Computed values

formula & space group & functional & remark & highest optical phonon frequency at Γ [cm-1] \\
\hline
CuPt-ordered GaP0.5As0.5 & - & CHGNet 0.3.0 (machine-learned potential) & without LO-TO splitting & 236 \\
Ti4NiAg & P4/mmm & HSEsol & without LO-TO splitting & 338 \\
titanium orthosilicate (TiSiO4) & No. 216 & HSE06 & without LO-TO splitting & 1110 \\
Sc5Fe4Ga & No. 123 & PET-OMat-S (machine-learned potential) & without LO-TO splitting & 286 \\
CaSeF & No. 12 & r²SCAN & without LO-TO splitting & 354 \\
ordered ScTa0.5Nb0.5O4 & No. 3 & SevenNet-l3i5 (machine-learned potential) & without LO-TO splitting & 794 \\
BaPbI & No. 166 & SevenNet-0+D3(BJ) (machine-learned potential) & without LO-TO splitting & 116 \\
FeTi2Si2 & No. 71 & PET-OMat-S (machine-learned potential) & without LO-TO splitting & 475 \\
PtTlSe & C2/m & PET-OMat-S (machine-learned potential) & without LO-TO splitting & 214 \\
Fe2PdNi9 & No. 123 & EAM (force field) & without LO-TO splitting & 305 \\
ordered Pd2Al1.5Ga1.5 & No. 7 & PET-OMAD-S (machine-learned potential) & without LO-TO splitting & 328 \\
Sr8AgN4 & No. 166 & PET-OMAD-S (machine-learned potential) & without LO-TO splitting & 383 \\
MgSrCaFeO6 & No. 216 & PBEsol & without LO-TO splitting & 788 \\
MnB2 & P6/mmm & MACE-MPA-0 (machine-learned potential) & not the ground state; without LO-TO splitting & 869 \\
Sr2Sc2O5 & No. 123 & PBEsol & without LO-TO splitting & 773 \\
LaIr2Al2 & No. 139 & SevenNet-l3i5 (machine-learned potential) & without LO-TO splitting & 360 \\